Within r2SCAN+rVV10, a surface F atom (bonded to Al of the adsorbate; accepting an H bond from N; 1.5 Å above the adsorbate-free surface's top heavy atom) beside reacted AlEt3 (split into C4H10AlF (with F from the slab, on F) and C2H5 (on Si)) on β-Si₃N₄(0001) carrying 6.0 F nm⁻² and 6.0 NH nm⁻² (coverage = 0.67/nm2) (remark: other products may be lower) is found to have a bond length F-Al (to the adsorbate) of 1.68 Å and a hydrogen-bond length from H to its acceptor (accepted from N) of 2.03 Å.
Within PBEsol ΔSCF on r2SCAN+rVV10 geometries, a C atom (in C3H9O4Si; bonded to 3 H and Si) of the adsorbed product of the step O-SiHMe(OEt)* + O3 → O-SiMe(OEt)(OOOH)* (earlier: SiHMe(OEt)2 binds at O-H and loses OEt as EtOH) on α-cristobalite SiO₂(101) slab with single (Q3) silanols at a coverage of 4.9 nm⁻² (coverage = 0.61/nm2) (remark: not checked against measurements; the product may have lower forms) is found to have a core-level C 1s binding-energy shift (relative to C bonded to 3 H and Si in gaseous SiHMe(OEt)2) of 0.34 eV.
Within r2SCAN+rVV10, the reaction Mg-O + NH3 → Mg-NH2 + H-O of one molecule with one Mg-O bond in amorphous MgSiO3 (at one 2.09 Å bond picked as typical, with the attacked Mg bonded to 5 O, and the leaving O to 1 Si and 3 Mg at angles of 91°, 95° and 104° to the bond, at the transition state) (remark: a learned potential made the glass; other bonds change too; a higher saddle may lie on the way) is found to have a Bader charge of the attacked Mg of 1.69 e, a Bader charge of the leaving O of -1.59 e, a Bader charge of the molecule's N of -1.47 e and a Bader charge of the transferred H of 0.50 e.
The ligand transfer F* + BFCl2 → Cl* + BF2Cl, which hands Cl to a top Li atom (originally bonded to 5 F) on LiF(100) (1.18 nm² cell) was studied in r2SCAN+rVV10 (remark: the saddle covers only a later part of the step), where its Cl-Li distance at the transition state (a bond that the reaction forms) equals 3.16 Å, its B-F distance at the transition state (a bond that the reaction forms) equals 1.39 Å, its B-Cl distance at the transition state (a bond that the reaction breaks) equals 1.92 Å, its F-Li distance at the transition state (a bond that the reaction breaks, shortest of 5) equals 1.91 Å, its F-Li distance at the transition state (a bond that the reaction breaks, longest of 5) equals 4.60 Å and its lower bound on the transition state's imaginary frequency equals 57 cm-1.
Within PBEsol, Sn at the symmetric [11̄00] tilt grain boundary with (112̄3) boundary plane in hcp Ru (solute concentration at the boundary of 1 atom/0.83 nm²) (remark: the same calculation in r2SCAN missed its lab check) is found to have a segregation energy from a substitutional site in bulk Ru (negative if bound) (most stable site) of -1.39 eV.
The etch step *Ga + *AsH2 + HCl(g) → *Ga-Cl + AsH3(g) (HCl turning AsH2 into AsH3; once the site has reacted with 2 HCl) on (110) face of GaAs with no preadsorbed species (1.35 nm² surface cell) was studied in rev-vdW-DF2//r2SCAN+rVV10 (remark: not checked against measurements; a better way to the gas may need less), where its desorption energy of the gaseous product equals 0.65 eV.
Within r2SCAN+rVV10, one H2O molecule in a-GeSe (transition state with closest guest–host pair H···Se at 2.00 Å, in one cell's bottleneck centred 2.07 Å from the nearest atom of the glass without the guest) (remark: a learned potential made the glass; bonds of the glass change; what the saddle joins is unconfirmed; the barrier is only a lower bound for its path; a lower path may be missing) is found to have a harmonic wavenumber of the guest with the glass held still (7th highest mode) of 330 cm-1 and a harmonic wavenumber of the guest with the glass held still (8th highest mode) of 270 cm-1.
Within r²SCAN, nitrogen-doped Si₃Ge (P-4m2) containing 1.9×10²⁰ cm⁻³ of substitutional N_Si (0.521% of that sublattice) (ordered alloy, neutral-dopant supercell, site adjacent to 4 Si atoms, cell held at the pristine r2SCAN lattice, mirror-only site symmetry, spin-orbit coupling omitted) (remark: not checked against measurements) is found to have a shift on doping of the lowest level into which the valence band edge splits (majority spin) of -0.022 eV, a spectral weight of the lowest level into which the valence band edge splits (majority spin) of 54 %, a shift on doping of the second-lowest level into which the valence band edge splits (majority spin) of 0.037 eV and a spectral weight of the second-lowest level into which the valence band edge splits (majority spin) of 39 %.
Within DD-PBE0 on HSE06 geometries, substitutional bismuth next to substitutional selenium in c-Si (charge 0, spin 1/2, about C3v symmetry, nucleus: Si with 4 Si at 2.35 to 2.36 Å, 3.85 Å from the atom with the most spin, mean of 3 alike) (remark: probably depends on the cell's size) is found to have a net spin on the atom (in its Voronoi cell) of 0.010 electrons.
the conversion of adsorbed Mo(acac)2 and adsorbed O to adsorbed Mo(CH₃C(O)CHC(CH₂)O)(acac) and adsorbed OH on Mo(111) (acac: acetylacetonate) was studied in rev-vdW-DF2 (remark: this method puts whole depositions too far uphill), where its reaction energy (each species adsorbed separately) equals 0.30 eV.
polar orthorhombic (Pca21) ZrO2 with Sc on 12.5% of the cation sites and W on 6.25% of the cation sites (stress-free, one quasi-random Zr26Sc4W2O64 cell, uniform polarization reversal with oxygen crossing the cation planes, through Pbcm) was studied in LDA (remark: not checked against measurements), where its switching barrier equals 138.3 meV per formula unit, its energy of the reversed state relative to the start, with the dopants left in place equals -1.4 meV per formula unit and its spontaneous polarization (half the charge switched along c) equals 69.2 μC/cm².
An As atom (bonded to 3 Ga at 2.43 to 2.44 Å and 1 Al at 2.44 Å; 2.8 Å from the defect's centre; 5.0 Å into the Al0.25Ga0.75As from the interface) at interstitial H (charge -1; 4.8 Å into the Al0.25Ga0.75As from the interface) in a stack of fully strained Al₀.₂₅Ga₀.₇₅As on (001) GaAs was studied in r2SCAN ΔSCF on HSE06 geometries (remark: atoms' shifts narrowly missed their lab check; one small model of the interface; the alloy is an ordered stand-in; includes this model's interface dipole), where its core-level As 3d binding-energy shift (relative to the mean line inside the GaAs without the defect) equals -0.48 eV.
The band of the O-C stretch of CH3 bonded to O (one mode per cell) at the reacting site before the step OMe* + H* → MeOH (earlier: MeOH dissociates at a bond to H) on clean Rh(111) (cell area 1.0 nm²) was studied in r2SCAN+rVV10 (remark: such values missed their lab check in r2SCAN+rVV10), where its harmonic wavenumber equals 1014 cm-1 and its harmonic wavenumber with D in place of H equals 998 cm-1.
Within HSE06, bismuth on the selenium site in zinc blende ZnSe (F4̄3m) (remark: not checked against measurements) is found to have a zero phonon line (hole capture at charge -1) of 1.25 eV, a relaxation energy (hole capture at charge -1) of 0.34 eV, a mean phonon energy (hole capture at charge -1) of 23 meV, a lower bound on the Huang Rhys factor (hole capture at charge -1) of 15.0, a classical barrier to nonradiative capture (hole capture at charge -1) of 0.61 eV and an emission peak if radiative (hole capture at charge -1) of 0.91 eV.
Within RPBE on r2SCAN geometries, the O primary knock-on atom (PKA) in ZnGaInO₄ (layered, ordered Ga/Zn sites, lattice constants b < a < c, 2 Ga + 2 Zn neighbours, 182 atoms, T = 0 K, PKA direction [0.54 1 0.46], 52° from the nearest bond direction, impact parameter 1.1 Å on the In atom 4.6 Å along the path, single run with E_PKA = 14.3 eV) (remark: not checked against measurements) is found to have an energy stored in the relaxed damage of 5.22 eV.
An H atom (of a hydroxyl; nearest O at 0.967 and 2.77 Å; its O has Zn at 1.95 Å (which has 4 O), Zn at 2.03 Å (4 O)) at interstitial H (charge -1; as a hydroxyl; nearest metals Zn at 2.5 Å, Zn at 2.5 Å, Zn at 3.3 Å, Zn at 3.4 Å and Zn at 3.6 Å) in amorphous Ga-Zn oxide (Ga:Zn = 1:5) was studied in r²SCAN (remark: such values missed their lab check, which had only other elements; a learned potential made the glass; it may ionize in a larger cell; metals trap two of the electrons, and in HSE06 such forms are almost never as stable as charge +1), where its quadrupole coupling C_Q of ²H equals 0.301 MHz and its field-gradient asymmetry η equals 0.07.
Within r2SCAN on r2SCAN+rVV10 geometries, intact adsorbed benzotriazole on hydroxylated α-Al2O3(0001), with 15.3 bridging OH per nm² (coverage 0.73 per nm²) is found to have a shift of the vacuum level by the adsorbate (relative to the adsorbate-free surface) of 0.35 eV.
A Si atom (in C3H10NSi; bonded to N and 3 C) of reacted SiMe3(NHSiMe3) (split into C3H10NSi (on Hf) and C3H9Si (on O)) on clean monoclinic HfO₂(001) surface (coverage = 0.95/nm2) was studied in r2SCAN+rVV10 (remark: the surface is metastable, as it has a lower form; other products may be lower), where its bond length Si-N equals 1.78 Å, its shortest bond length Si-C equals 1.86 Å, its longest bond length Si-C equals 1.88 Å and its height above the adsorbate-free surface's top heavy atom equals 2.1 Å.
Within r2SCAN+rVV10, the reaction Na-O + HF → Na-F + H-O of one molecule with one Na-O bond in a-Na₂Si₂O₅ (at one 2.2 Å bond picked for a low transition state and for a low product, with the attacked Na bonded to 3 O, and the leaving O to 1 Si and 2 Na at angles of 87° and 145° to the bond, in the product) (remark: a learned potential made the glass; other bonds change too; the molecule falls apart with no barrier) is found to have a Bader charge of the attacked Na of 0.89 e, a Bader charge of the leaving O of -1.50 e, a Bader charge of the molecule's F of -0.89 e and a Bader charge of the transferred H of 0.66 e.
Within HSE06, substitutional Te on one S site with an adjacent S vacancy on the opposite side of free-standing monolayer 2H-MoS₂ (remark: such sites, shapes and spins missed their lab check) is found to have a net spin moment (charge +1) of 1 μB, a distance from the Te atom to its nearest neighbour, Mo (charge +1) of 2.67 Å, a Bader charge of the Te atom (charge +1) of -0.09 e, a net spin moment (charge 0) of 0.0 μB, a distance from the Te atom to its nearest neighbour, Mo (charge 0) of 2.66 Å and a Bader charge of the Te atom (charge 0) of -0.12 e.
Within HSE06 ΔSCF on r2SCAN+rVV10 geometries, a surface As atom (bonded to 2 Ga and In, and to Si of the adsorbate; 0.5 Å below the adsorbate-free surface's top heavy atom) beside reacted SiCl4 (split into Cl3Si (on As) and Cl (on Ga)) on bare In0.5Ga0.5As(110) (coverage 0.69 per nm²) (remark: its lab check passed, but had no case like this; the alloy is an ordered stand-in; its calibration, in a metal, may not carry over; other products may be lower) is found to have a core-level As 3d5/2 binding energy (from the vacuum level of the adsorbate-free surface, calibrated to one measured line) of 46.20 eV.
Within PBEsol, a periodic (111) heterostructure of alternating BaTiO₃ and BaSnO₃ perovskite layers (2/2 cation-plane sequence, zero-stress R3̄m structure, pseudocubic axis convention a ≤ b ≤ c) (remark: the same calculation in PBEsol on the r2SCAN+rVV10 structure missed its lab check) is found to have an optical permittivity along a of 5.48, an optical permittivity along b of 5.48 and an optical permittivity along c of 5.48.
InAlP2 (P-4m2) with Be on 6.25% of the In sites (6.8×10²⁰ cm⁻³) (ordered alloy, periodic array of neutral dopants, at the undoped r2SCAN lattice, no spin-orbit coupling) was studied in LAK on r2SCAN geometries (remark: not checked against measurements), where its dopant scattering potential for holes (rms matrix element times cell volume, between states 0.55 Å⁻¹ apart and 0.19 eV from the band edge) equals 22 eV Å³.
Within LDA, NaCl-type AlN with magnesium substituting for 6.25% of the cations and charge-balancing vacancies at 2.08% of the nitrogen positions (zero pressure, one Al₄₅Mg₃N₄₇ SQS) (remark: the same calculation in r2SCAN+rVV10 missed its lab check) is found to have an energy relative to the wurtzite phase of 129.6 meV per formula unit.